With harmonic transition-state theory on RPBE//rev-vdW-DF2, we obtain for CCCC* → 2 C2* on Mo(321) a log10 of the forward rate constant in s⁻¹ at 200 °C of 11.0, a log10 of the forward rate constant in s⁻¹ at 300 °C of 11.3, a log10 of the forward rate constant in s⁻¹ at 400 °C of 11.6 and a log10 of the reverse reaction rate per site in s⁻¹ at unit coverages and 300 °C of 1.3.
With harmonic transition-state theory on optB88-vdW//rev-vdW-DF2, we obtain for the elementary step O2* → 2O* on the Ru(10-15) surface (remark: the same calculation in rev-vdW-DF2 missed its lab check on barriers; it probably has a faster way to split) a log10 of the forward rate constant in s⁻¹ at 200 °C of 13.0, a log10 of the forward rate constant in s⁻¹ at 300 °C of 13.1, a log10 of the forward rate constant in s⁻¹ at 400 °C of 13.1, a log10 of the reverse reaction rate per site in s⁻¹ at unit coverages and 300 °C of -17.7 and a log10 of the probability of reaction per surface impingement from the gas at 300 °C of 0.0.